DFT results

1. Re2Ac3O10 in C2/m: r2SCAN average atomic basin volume of actinium from Bader analysis 20.8 Å3, average atomic basin volume of rhenium from Bader analysis 9.5 Å3, average atomic basin volume of oxygen from Bader analysis 13.2 Å3
2. Ag4Sr3Si4 in Immm: r2SCAN average atomic basin volume of strontium from Bader analysis 19.3 Å3, average atomic basin volume of silver from Bader analysis 24.0 Å3, average atomic basin volume of silicon from Bader analysis 24.2 Å3